Task: estimate the GGA-PBEsol result for radium substituting for lanthanum (Ra_La) in Ba2LaRuO6 (space group P-1) (site fraction 1/4) (remark: not the ground state; doubtful: differences from other cells or methods may come from unequal k-meshes, smearings or other settings).
Answer: largest spin moment on one atom 1.512 μB